DFT results

Within GGA-PBEsol, Mg8ZnCdO10 (C2/m) is found to have a theoretical density of 4.508 g/cm³, an average nearest-neighbour interatomic distance of 2.085 Å, a lattice parameter a of 5.231 Å, a b lattice parameter of 15.19 Å, a cell length c of 5.231 Å and an angle β between the conventional lattice vectors a and c of 109.4 deg.
Hf2ZrSnO8 (Immm) was studied in GGA-PBEsol, where its theoretical density equals 7.742 g/cm³, its average nearest-neighbour interatomic distance equals 2.074 Å, its lattice parameter a equals 6.430 Å, its b lattice parameter equals 6.793 Å, its cell length c equals 6.824 Å and its average distance between Sn and its 6 nearest neighbours equals 2.080 Å.
Within GGA-PBE, ZrTi2Si3O12 (P1) is found to have a theoretical density of 2.505 g/cm³, an average nearest-neighbour interatomic distance of 1.696 Å, a lattice parameter a of 5.485 Å, a b lattice parameter of 5.954 Å, a cell length c of 9.410 Å and an average distance between Ti and its 4 nearest neighbours of 1.820 Å.
Within GGA-PBE, ordered InAs0.25P0.75 (Amm2) is found to have a theoretical density of 4.787 g/cm³, an average nearest-neighbour interatomic distance of 2.591 Å, a lattice parameter a of 4.258 Å, a b lattice parameter of 8.511 Å, a cell length c of 12.01 Å and an average distance between P and its 4 nearest neighbours of 2.591 Å.
AlIn3Ga2Sb6 (P1) was studied in r²SCAN, where its theoretical density equals 5.367 g/cm³, its average nearest-neighbour interatomic distance equals 2.700 Å, its lattice parameter a equals 7.753 Å, its b lattice parameter equals 7.753 Å, its cell length c equals 8.619 Å and its average distance between In and its 4 nearest neighbours equals 2.825 Å.
Within GGA-PBEsol, LaLu3Zr4O14 (R-3m) is found to have a theoretical density of 7.290 g/cm³, an average nearest-neighbour interatomic distance of 2.123 Å, a lattice parameter a of 7.397 Å, a cell length c of 18.07 Å, an average distance between La and its 8 nearest neighbours of 2.490 Å and an average distance between Lu and its 8 nearest neighbours of 2.414 Å.
ordered FeTe0.5S1.5 (Pm) was studied in GGA-PBEsol, where its theoretical density equals 6.210 g/cm³, its average nearest-neighbour interatomic distance equals 2.250 Å, its lattice parameter a equals 4.627 Å, its b lattice parameter equals 3.484 Å, its cell length c equals 5.574 Å and its angle β between the conventional lattice vectors a and c equals 93.13 deg.
Within GGA-PBEsol, Si2GeO6 (C222) is found to have a theoretical density of 2.790 g/cm³, an average nearest-neighbour interatomic distance of 1.640 Å, a lattice parameter a of 5.172 Å, a b lattice parameter of 9.083 Å, a cell length c of 5.695 Å and an average distance between Si and its 4 nearest neighbours of 1.626 Å.
cesium chloroplatinate (Fm-3m) was studied in GGA-PBE, where its theoretical density equals 3.786 g/cm³, its average nearest-neighbour interatomic distance equals 2.661 Å, its lattice parameter a equals 10.57 Å and its average distance between Cs and its 12 nearest neighbours equals 3.749 Å. Experiment gives it a density of 4.197 g/cm³ and a = 10.215 Å (cubic).
Within PBE+D3(BJ), Hf2ZrPtS8 (P-1) is found to have a theoretical density of 5.986 g/cm³, an average nearest-neighbour interatomic distance of 2.477 Å, a lattice parameter a of 6.723 Å, a b lattice parameter of 6.736 Å, a cell length c of 7.085 Å and an average distance between Pt and its 6 nearest neighbours of 2.445 Å.
GaBAl6N8 (Pm) was studied in GGA-PBEsol, where its theoretical density equals 3.680 g/cm³, its average nearest-neighbour interatomic distance equals 1.809 Å, its lattice parameter a equals 5.305 Å, its b lattice parameter equals 3.067 Å, its cell length c equals 9.830 Å and its angle β between the conventional lattice vectors a and c equals 90.34 deg.
In5GaSbAs5 (Cm) was studied in r²SCAN, where its theoretical density equals 5.527 g/cm³, its average nearest-neighbour interatomic distance equals 2.601 Å, its lattice parameter a equals 18.81 Å, its b lattice parameter equals 4.320 Å, its cell length c equals 8.665 Å and its angle β between the conventional lattice vectors a and c equals 103.3 deg.
Within GGA-PBEsol, Sn4GeC3 (P-43m) is found to have a theoretical density of 6.499 g/cm³, an average nearest-neighbour interatomic distance of 2.272 Å, a lattice parameter a of 5.303 Å, an average distance between C and its 4 nearest neighbours of 2.243 Å and an average distance between Ge and its 4 nearest neighbours of 2.474 Å.
TiGeO4 (P63mc) was studied in GGA-PBEsol, where its theoretical density equals 2.256 g/cm³, its lattice parameter a equals 5.771 Å and its average distance between Ti and its 4 nearest neighbours equals 1.795 Å.
Within GGA-PBEsol, InB5N6 (Cm) is found to have a theoretical density of 4.478 g/cm³, an average nearest-neighbour interatomic distance of 1.540 Å, a lattice parameter a of 11.63 Å, a b lattice parameter of 2.610 Å, a cell length c of 6.212 Å and an angle β between the conventional lattice vectors a and c of 96.04 deg.
Within GGA-PBEsol, NaAgAu2F8 (I422) is found to have a theoretical density of 6.564 g/cm³, an average nearest-neighbour interatomic distance of 2.029 Å, a lattice parameter a of 5.687 Å, a cell length c of 10.59 Å, an average distance between Ag and its 8 nearest neighbours of 2.473 Å and an average distance between Na and its 8 nearest neighbours of 2.461 Å.
BaSrBiNbO6 (I-4) was studied in GGA-PBEsol, where its theoretical density equals 6.888 g/cm³, its average nearest-neighbour interatomic distance equals 2.155 Å, its lattice parameter a equals 5.903 Å, its cell length c equals 8.617 Å, its average distance between Ba and its 8 nearest neighbours equals 2.850 Å and its average distance between Sr and its 8 nearest neighbours equals 2.762 Å.
Within GGA-PBE, Ba3SrS4 (Pm-3m) is found to have a theoretical density of 4.029 g/cm³, an average nearest-neighbour interatomic distance of 3.186 Å, a lattice parameter a of 6.372 Å, an average distance between Sr and its 6 nearest neighbours of 3.186 Å and an average distance between Ba and its 6 nearest neighbours of 3.186 Å.
W3ZrGeSi4 (Cm) was studied in r²SCAN, where its theoretical density equals 10.19 g/cm³, its average nearest-neighbour interatomic distance equals 2.609 Å, its lattice parameter a equals 12.78 Å, its b lattice parameter equals 4.611 Å, its cell length c equals 4.688 Å and its angle β between the conventional lattice vectors a and c equals 102.6 deg.
Within r²SCAN, ordered SrZr0.5Ti0.5O3 (Fm-3m) is found to have a theoretical density of 5.228 g/cm³, an average nearest-neighbour interatomic distance of 2.143 Å, a lattice parameter a of 8.048 Å and an average distance between Sr and its 12 nearest neighbours of 2.846 Å.
Within PBE+D3(BJ), Sn3Hf3S6Te4Se2 (P3) is found to have a theoretical density of 6.339 g/cm³, an average nearest-neighbour interatomic distance of 2.659 Å, a lattice parameter a of 6.546 Å, a cell length c of 12.37 Å, an average distance between Se and its 3 nearest neighbours of 2.687 Å and an average distance between Te and its 3 nearest neighbours of 2.889 Å.
Within GGA-PBE, Al5CuNi4 (C2/m) is found to have a theoretical density of 5.434 g/cm³, an average nearest-neighbour interatomic distance of 2.428 Å, a lattice parameter a of 11.73 Å, a b lattice parameter of 4.019 Å, a cell length c of 6.693 Å and an angle β between the conventional lattice vectors a and c of 123.0 deg.
Within r²SCAN, Nb6B3C (Amm2) is found to have a theoretical density of 8.024 g/cm³, an average nearest-neighbour interatomic distance of 2.197 Å, a lattice parameter a of 3.291 Å, a b lattice parameter of 8.695 Å, a cell length c of 8.706 Å and a nearest-neighbor distance averaged over B atoms of 1.819 Å.
Within r²SCAN, ordered HgIn0.5Ga1.5Se4 (C2) is found to have a theoretical density of 5.929 g/cm³, an average nearest-neighbour interatomic distance of 2.472 Å, a lattice parameter a of 8.315 Å, a b lattice parameter of 10.98 Å, a cell length c of 8.328 Å and an angle β between the conventional lattice vectors a and c of 90.02 deg.
Within GGA-PBEsol, ordered Ta0.75Nb0.25NO (P1) is found to have a theoretical density of 9.881 g/cm³, an average nearest-neighbour interatomic distance of 2.018 Å, a lattice parameter a of 4.957 Å, a b lattice parameter of 5.025 Å, a cell length c of 5.176 Å and an average distance between Ta and its 7 nearest neighbours of 2.087 Å.
ZnVF5 (C2/c) was studied in r²SCAN, where its theoretical density equals 4.014 g/cm³, its average nearest-neighbour interatomic distance equals 1.925 Å, its b lattice parameter equals 6.134 Å, its cell length c equals 7.471 Å, its angle β between the conventional lattice vectors a and c equals 116.5 deg and its average distance between Zn and its 5 nearest neighbours equals 2.011 Å.
La3Y3Nb2O14 (C2) was studied in r²SCAN, where its theoretical density equals 5.909 g/cm³, its average nearest-neighbour interatomic distance equals 2.115 Å, its lattice parameter a equals 7.443 Å, its b lattice parameter equals 10.80 Å, its cell length c equals 7.643 Å and its angle β between the conventional lattice vectors a and c equals 90.08 deg.
Y3Al2InN6 (P3m1) was studied in GGA-PBEsol, where its theoretical density equals 4.838 g/cm³, its average nearest-neighbour interatomic distance equals 2.057 Å, its lattice parameter a equals 3.559 Å, its cell length c equals 16.26 Å, its average distance between Al and its 4 nearest neighbours equals 2.030 Å and its average distance between In and its 4 nearest neighbours equals 2.160 Å.
Zr4Co4BiSb3 (P-43m) was studied in GGA-PBEsol, where its theoretical density equals 8.800 g/cm³, its average nearest-neighbour interatomic distance equals 2.610 Å, its lattice parameter a equals 6.052 Å, its average distance between Bi and its 4 nearest neighbours equals 2.653 Å and its average distance between Sb and its 4 nearest neighbours equals 2.610 Å.
Within GGA-PBEsol, Mg5Zn3O8 (I4/mmm) is found to have a theoretical density of 4.864 g/cm³, an average nearest-neighbour interatomic distance of 2.111 Å, a lattice parameter a of 5.994 Å, a cell length c of 8.471 Å, an average distance between Zn and its 6 nearest neighbours of 2.125 Å and an average distance between Mg and its 6 nearest neighbours of 2.115 Å.
Within GGA-PBEsol, ordered InAl0.5Ga0.5O3 (R3) is found to have a theoretical density of 6.587 g/cm³, an average nearest-neighbour interatomic distance of 1.958 Å, a lattice parameter a of 5.209 Å, a cell length c of 13.59 Å, an average distance between Ga and its 6 nearest neighbours of 2.021 Å and an average distance between Al and its 6 nearest neighbours of 1.943 Å.
ordered Sn0.25Si0.75S0.25Se1.75 (P1) was studied in r²SCAN, where its theoretical density equals 3.959 g/cm³, its average nearest-neighbour interatomic distance equals 2.270 Å, its lattice parameter a equals 5.946 Å, its b lattice parameter equals 6.269 Å, its cell length c equals 10.52 Å and its average distance between Sn and its 4 nearest neighbours equals 2.522 Å.